Simulation summary

wurtzite Ga0.75Sc0.25N doped with 25% Al on the cation sites (fully relaxed, single Ga24Sc12Al12N48 SQS, single domain) was studied in DFT (LDA) (remark: not checked against measurements), where its elastic constant C11 equals 311 GPa, its elastic constant C12 equals 150 GPa, its elastic constant C13 equals 128 GPa, its elastic constant C33 equals 259 GPa and its elastic constant C44 equals 85 GPa.
Within DFT-r2SCAN, Hf0.5Zr0.5O2 (polar orthorhombic, Pca2_1) co-doped with Al on 6.25% and Y on 6.25% of cation sites, with charge-compensating vacancies on 3.12% of the O sublattice (fully relaxed, one Hf14Zr14Al2Y2O62 special quasirandom structure (SQS), single-domain, x_1 along the long axis and x_3 along P, with P referenced to fluorite) (remark: not checked against measurements) is found to have an elastic constant C11 of 315 GPa, an elastic constant C22 of 378 GPa, an elastic constant C33 of 371 GPa, an elastic constant C23 of 130 GPa, an elastic constant C13 of 107 GPa and an elastic constant C12 of 136 GPa.
Within DFT-HSE06, yttrium-doped Hf0.5Zr0.5O2 in the polar Pca2_1 phase, Y on 18.8% of cation sites with compensating V_O on 4.69% of O sites (fully relaxed, one Hf13Zr13Y6O61 special quasirandom structure (SQS), single-domain, x_1 along the long axis and x_3 along P, with P referenced to fluorite) (remark: not checked against measurements; the polar phase is strongly distorted; a more distorted form of the stress-free polar phase is lower) is found to have an elastic constant C11 of 330 GPa, an elastic constant C22 of 384 GPa, an elastic constant C33 of 373 GPa, an elastic constant C23 of 123 GPa, an elastic constant C13 of 95 GPa and an elastic constant C12 of 126 GPa.
Within DFT-HSE06, wurtzite AlN co-doped with Li (4.17% of cation sites) and P (4.17% of cation sites) (fully relaxed, single Al44Li2P2N48 SQS, single domain) (remark: not checked against measurements) is found to have an elastic constant C11 of 385 GPa, an elastic constant C12 of 134 GPa, an elastic constant C13 of 105 GPa, an elastic constant C33 of 359 GPa and an elastic constant C44 of 118 GPa.
Within DFT (LDA), polar orthorhombic (Pca21) Hf0.5Zr0.5O2 with Yb on 18.8% of the cation sites and compensating vacancies on 4.69% of the O sites (stress-free, one quasi-random Hf13Zr13Yb6O61 cell, single domain, axis 1 the long one and 3 along the polarization as counted from fluorite) (remark: not checked against measurements; the polar phase is strongly distorted) is found to have an elastic constant C11 of 353 GPa, an elastic constant C22 of 400 GPa, an elastic constant C33 of 399 GPa, an elastic constant C23 of 145 GPa, an elastic constant C13 of 132 GPa and an elastic constant C12 of 149 GPa.
Within DFT-r2SCAN, indium-doped ZrO2 in the polar Pca2_1 phase, In on 6.25% of cation sites with compensating V_O on 1.56% of O sites (single-domain (001) epitaxial film at 0% in-plane biaxial strain, single Zr30In2O63 SQS, 1 ∥ long axis, 3 ∥ polarization defined relative to the fluorite phase) (remark: not checked against measurements) is found to have an elastic constant C11 of 340 GPa, an elastic constant C22 of 377 GPa, an elastic constant C33 of 380 GPa, an elastic constant C23 of 128 GPa, an elastic constant C13 of 105 GPa and an elastic constant C12 of 135 GPa.
Pca2₁ ZrO2 with 12.5% Ce on the cation sites (single-domain (111) epitaxial film at -2% in-plane biaxial strain, single Zr28Ce4O64 SQS, 1 ∥ long axis, 3 ∥ polarization defined relative to the fluorite phase) was studied in r2SCAN+rVV10 (remark: not checked against measurements), where its elastic constant C11 equals 387 GPa, its elastic constant C22 equals 390 GPa, its elastic constant C33 equals 374 GPa, its elastic constant C23 equals 140 GPa, its elastic constant C13 equals 138 GPa and its elastic constant C12 equals 167 GPa.
wurtzite AlN doped with 8.33% Y on the cation sites ((0001) film, 0% epitaxial strain, one Al44Y4N48 SQS supercell, single-domain state) was studied in r2SCAN+rVV10 (remark: not checked against measurements), where its elastic constant C11 equals 358 GPa, its elastic constant C12 equals 142 GPa, its elastic constant C13 equals 116 GPa, its elastic constant C33 equals 329 GPa and its elastic constant C44 equals 109 GPa.
Within DFT-r2SCAN, Pca2₁ HfO2 with 6.25% Ti on the cation sites (single-domain (111) epitaxial film at 0% in-plane biaxial strain, single Hf30Ti2O64 SQS, 1 ∥ long axis, 3 ∥ polarization defined relative to the fluorite phase) (remark: not checked against measurements) is found to have an elastic constant C11 of 330 GPa, an elastic constant C22 of 401 GPa, an elastic constant C33 of 397 GPa, an elastic constant C23 of 121 GPa, an elastic constant C13 of 84 GPa and an elastic constant C12 of 118 GPa.
Within DFT-HSE06, polar orthorhombic (Pca21) Hf0.5Zr0.5O2 with Si on 6.25% of the cation sites and uncompensated vacancies on 1.56% of the O sites (stress-free, one quasi-random Hf15Zr15Si2O63 cell, single domain, axis 1 the long one and 3 along the polarization as counted from fluorite) (remark: not checked against measurements; the polar phase is strongly distorted) is found to have an elastic constant C11 of 252 GPa, an elastic constant C22 of 376 GPa, an elastic constant C33 of 374 GPa, an elastic constant C23 of 122 GPa, an elastic constant C13 of 61 GPa and an elastic constant C12 of 101 GPa.
strontium-doped HfO2 in the polar Pca2_1 phase, Sr on 6.25% of cation sites with compensating V_O on 3.12% of O sites (single-domain (111) epitaxial film at 0% in-plane biaxial strain, single Hf30Sr2O62 SQS, 1 ∥ long axis, 3 ∥ polarization defined relative to the fluorite phase) was studied in DFT-r2SCAN (remark: not checked against measurements), where its elastic constant C11 equals 346 GPa, its elastic constant C22 equals 358 GPa, its elastic constant C33 equals 367 GPa, its elastic constant C23 equals 118 GPa, its elastic constant C13 equals 105 GPa and its elastic constant C12 equals 131 GPa.
Within DFT-HSE06, wurtzite Al0.67Sc0.33N with Be on 2.08% of the cation sites and O on 2.08% of the anion sites (stress-free, one quasi-random Al31Sc16BeN47O cell, single domain) (remark: not checked against measurements) is found to have an elastic constant C11 of 306 GPa, an elastic constant C12 of 144 GPa, an elastic constant C13 of 130 GPa, an elastic constant C33 of 204 GPa and an elastic constant C44 of 103 GPa.
Within r2SCAN+rVV10, wurtzite AlN co-doped with Zn (16.7% of cation sites) and Ti (16.7% of cation sites) (fully relaxed, single Al32Zn8Ti8N48 SQS, single domain) (remark: not checked against measurements) is found to have an elastic constant C11 of 341 GPa, an elastic constant C12 of 144 GPa, an elastic constant C13 of 122 GPa, an elastic constant C33 of 297 GPa and an elastic constant C44 of 97 GPa.
Within DFT-r2SCAN, wurtzite AlN with In on 8.33% of the cation sites, with the dopants confined to every second basal plane (stress-free, Al44In4N48 cell, single domain) (remark: not checked against measurements) is found to have an elastic constant C11 of 384 GPa, an elastic constant C12 of 134 GPa, an elastic constant C13 of 104 GPa, an elastic constant C33 of 374 GPa and an elastic constant C44 of 113 GPa.
wurtzite Al0.67Sc0.33N co-doped with Si on 8.33% of cation sites and C on 8.33% of anion sites (fully relaxed, single Al28Sc16Si4C4N44 SQS, single domain) was studied in DFT-HSE06 (remark: not checked against measurements), where its elastic constant C11 equals 318 GPa, its elastic constant C12 equals 155 GPa, its elastic constant C13 equals 132 GPa, its elastic constant C33 equals 210 GPa and its elastic constant C44 equals 110 GPa.
Within DFT-r2SCAN, wurtzite ZnO with Mg on 75% of the cation sites (stress-free, one quasi-random Mg36Zn12O48 cell, single domain) (remark: not checked against measurements) is found to have an elastic constant C11 of 204 GPa, an elastic constant C12 of 109 GPa, an elastic constant C13 of 99 GPa, an elastic constant C33 of 158 GPa and an elastic constant C44 of 54 GPa.
Within DFT-r2SCAN, wurtzite GaN doped with 33.3% In on the cation sites ((0001) film, -1% epitaxial strain, one Ga32In16N48 SQS supercell, single-domain state) (remark: not checked against measurements) is found to have an elastic constant C11 of 314 GPa, an elastic constant C12 of 136 GPa, an elastic constant C13 of 100 GPa, an elastic constant C33 of 343 GPa and an elastic constant C44 of 75 GPa.
Within DFT (LDA), wurtzite AlN alloyed with Sc at 50% of cation sites, where Sc-containing and Sc-free basal cation planes alternate (relaxed lattice, Al24Sc24N48 simulation cell, single ferroelectric domain) is found to have an elastic constant C11 of 283 GPa, an elastic constant C12 of 137 GPa, an elastic constant C13 of 143 GPa, an elastic constant C33 of 168 GPa and an elastic constant C44 of 79 GPa.
Within DFT-PBEsol, wurtzite AlN doped with Si (6.25% of cation sites), charge-compensated by cation vacancies (2.08% of cation sites) (fully relaxed, single Al44Si3N48 SQS, single domain) (remark: not checked against measurements) is found to have an elastic constant C11 of 367 GPa, an elastic constant C12 of 131 GPa, an elastic constant C13 of 103 GPa, an elastic constant C33 of 343 GPa and an elastic constant C44 of 108 GPa.
Within DFT (LDA), Pca21-phase HfO2 with yttrium on 6.25% of its cation sites, 1.56% of its O sites vacant to compensate and a further 1.56% vacant without compensation (fully relaxed, one Hf30Y2O62 special quasirandom structure (SQS), single-domain, x_1 along the long axis and x_3 along P, with P referenced to fluorite) (remark: not checked against measurements) is found to have an elastic constant C11 of 400 GPa, an elastic constant C22 of 390 GPa, an elastic constant C33 of 378 GPa, an elastic constant C23 of 135 GPa, an elastic constant C13 of 134 GPa and an elastic constant C12 of 167 GPa.
beryllium-doped HfO2 in the polar Pca2_1 phase, Be on 3.12% of cation sites with compensating V_O on 1.56% of O sites (single-domain (001) epitaxial film at +2% in-plane biaxial strain, single Hf31BeO63 SQS, 1 ∥ long axis, 3 ∥ polarization defined relative to the fluorite phase) was studied in DFT (LDA) (remark: not checked against measurements), where its elastic constant C11 equals 307 GPa, its elastic constant C22 equals 364 GPa, its elastic constant C33 equals 332 GPa, its elastic constant C23 equals 108 GPa, its elastic constant C13 equals 94 GPa and its elastic constant C12 equals 105 GPa.
Within DFT (LDA), wurtzite GaN doped with 50% In on the cation sites (fully relaxed, single Ga24In24N48 SQS, single domain) (remark: not checked against measurements) is found to have an elastic constant C11 of 282 GPa, an elastic constant C12 of 126 GPa, an elastic constant C13 of 101 GPa, an elastic constant C33 of 304 GPa and an elastic constant C44 of 68 GPa.
wurtzite AlN co-doped with In (8.33% of cation sites) and Y (8.33% of cation sites) (fully relaxed, single Al40In4Y4N48 SQS, single domain) was studied in DFT-HSE06 (remark: not checked against measurements), where its elastic constant C11 equals 341 GPa, its elastic constant C12 equals 138 GPa, its elastic constant C13 equals 113 GPa, its elastic constant C33 equals 324 GPa and its elastic constant C44 equals 100 GPa.
Within r2SCAN+rVV10, lutetium-doped Hf0.5Zr0.5O2 in the polar Pca2_1 phase, Lu on 6.25% of cation sites with compensating V_O on 1.56% of O sites (single-domain (001) epitaxial film at +2% in-plane biaxial strain, single Hf15Zr15Lu2O63 SQS, 1 ∥ long axis, 3 ∥ polarization defined relative to the fluorite phase) (remark: not checked against measurements) is found to have an elastic constant C11 of 268 GPa, an elastic constant C22 of 362 GPa, an elastic constant C33 of 351 GPa, an elastic constant C23 of 110 GPa, an elastic constant C13 of 80 GPa and an elastic constant C12 of 85 GPa.